DFT results

| Crystal | Theory | Remark | Index of refraction | Birefringence magnitude |
|---|---|---|---|---|
| zincospiroffite (Zn2Te3O8) | HSE06 | of the electrons alone, at long wavelengths | 1.93 | 0.235 |